Relaxed structures from a DFT study of a free-standing (100) film of 6 cation layers cut from antipolar orthorhombic (Pbca) ZrO2; indexed on a 10.1 × 5.3 × 5.1 Å cell, at +3% biaxial strain, bare

They can include metastable forms, forms that only their symmetry keeps from distorting, and reference structures, such as a clean host or a free molecule. Many lattices were held, and may come from another functional. Learned potentials proposed many of the starting structures, and made any amorphous part.

A film (24 O and 12 Zr atoms), relaxed in r2SCAN+rVV10:
36
Lattice="5.2379 0 0 0 5.4206 0 0 0 29.2" pbc="T T F"
O 0.434 0.619 7.017
O 3.053 3.329 7.017
Zr 1.807 2.023 7.807
Zr 4.426 4.733 7.807
O 2.917 0.464 8.561
O 0.298 3.174 8.561
O 2.458 2.633 9.766
O 5.077 5.344 9.766
Zr 3.554 1.103 10.549
Zr 0.936 3.814 10.549
O 5.063 2.296 11.355
O 2.444 5.006 11.355
O 2.758 1.885 12.434
O 0.139 4.595 12.434
Zr 1.66 0.362 13.251
Zr 4.279 3.073 13.251
O 0.146 1.554 14.074
O 2.765 4.265 14.074
O 2.466 1.156 15.126
O 5.085 3.866 15.126
Zr 0.952 2.348 15.949
Zr 3.571 5.058 15.949
O 5.092 0.824 16.766
O 2.474 3.535 16.766
O 2.788 0.413 17.845
O 0.169 3.123 17.845
Zr 4.298 1.605 18.652
Zr 1.679 4.315 18.652
O 0.157 0.076 19.435
O 2.776 2.786 19.435
O 4.938 2.247 20.638
O 2.319 4.957 20.638
Zr 0.811 0.689 21.393
Zr 3.43 3.399 21.393
O 2.185 2.092 22.183
O 4.804 4.803 22.183
